| Formula | Space group | System | Functional | Result |
|---|---|---|---|---|
| AgInSn | #46 | - | r2SCAN | density of states within about 0.4 eV of the Fermi level 0.380 states/eV per atom; energy of mixing from AgIn2 and AgSn2 in the I4/mcm structure -6.167 meV/atom |
| LaPtZn | #194 | - | PBEsol | volume 22 Å³ per atom |
| Hf3NbCN3 | #123 | - | LDA | energy of formation -1.8 eV per atom |
| ScSb2Se2S2Br | #12 | +2% uniaxial strain along [010] | DD-r2SCANH | calculated smallest direct gap 2.002 eV |